Simulation summary

Task: estimate the a symmetry test for piezoelectricity result for rhombohedral Na3CoH6 (R-3).
Answer: maximum energy harvesting figure of merit e31,f²/ε 0.0 GPa, d_h 0.0 pC/N, largest shear component of the piezoelectric tensor d_ij 0.0 pC/N and largest squared coupling factor of the thickness-shear mode 0.0 %

Q: What does a symmetry test for piezoelectricity give for orthorhombic KGeI3 (Pnma)?
A: The maximum energy harvesting figure of merit e31,f²/ε is 0.0 GPa, the d_h is 0.0 pC/N, the largest shear component of the piezoelectric tensor d_ij is 0.0 pC/N and the largest squared coupling factor of the thickness-shear mode is 0.0 %.